First-principles data

tetragonal Co₄NiPd₄ in I4/mmm by DFT-PBEsol => DOS within ~0.2 eV of EF 0.890 states/eV per atom, spin polarization ratio near the Fermi energy -62.96 %, largest local spin magnetic moment μ_spin 1.923 μB
tetragonal Pt₇W in I4/mmm by vdW-DF-C09 => DOS within ~0.2 eV of EF 1.028 states/eV per atom
SnSe in P63/mmc by DFT-HSE06 => DOS within ~0.2 eV of EF 0.151 states/eV per atom, mean carrier speed at the Fermi energy 7.069 10⁵ m/s
tetragonal AsBNbO in P4/nmm by PBEsol+SOC => DOS within ~0.2 eV of EF 0.499 states/eV per atom